rev-vdW-DF2 run on chlorine transfer to the surface (SiH3Cl* → SiH3* + Cl*) on Si-terminated NbSi2(10-12) with an initial Si adatom density of 13.7 nm⁻², lateral cell area: 1.53 nm² (remark: the layer has a lower arrangement that the search missed) finished: Si-Cl bond length in the transition state (breaking bond) = 2.32 angstrom, ν‡ (magnitude of the imaginary frequency, fixed slab) = 205 cm^-1, Q_ads^TS (Bader, net) = -0.21 e, zero-point vibrational energy correction to the forward reaction barrier = -0.04 eV